{"compound": "gaseous [Nb(NMe2)5]2", "method": "PBE0-D3(BJ)", "closest Nb-N separation between the central atom and its ligands [Å]": 1.981, "largest Nb-N separation between central Nb and a ligand N [Å]": 2.042, "IAO atomic charge at the Nb centre [e]": 1.49, "Q_Bader of the central Nb [e]": 2.52, "through-space distance between the two central atoms [Å]": 6.387}
{"compound": "gaseous Nb(NtBu)(NEt2)2⁺", "system": "singlet, rearranged, cation of: (tert-butylimido)bis(diethylamido)niobium", "method": "ωB97X-D3(BJ)", "minimum interatomic separation between Nb and N [Å]": 1.730}
{"compound": "gaseous Nb(NtBu)(NEt2)⁻", "system": "doublet, anion of: (tert-butylimido)(diethylamido)niobium", "method": "ωB97X-D3(BJ)", "remark": "a ground state's spin is unsure", "shortest Nb–N bond length (central atom to ligand) [Å]": 1.781, "longest Nb–N distance from the central atom to a ligand [Å]": 2.055, "∠N–Nb–N [°]": 131}
{"compound": "gaseous Nb(NEt2)3", "system": "name: tris(diethylamido)niobium", "method": "ωB97X-D3(BJ)", "shortest Nb–N bond length (central atom to ligand) [Å]": 1.987, "longest Nb–N distance from the central atom to a ligand [Å]": 2.022, "smallest N–Nb–N bond angle [°]": 112, "max. bond angle N-Nb-N [°]": 129}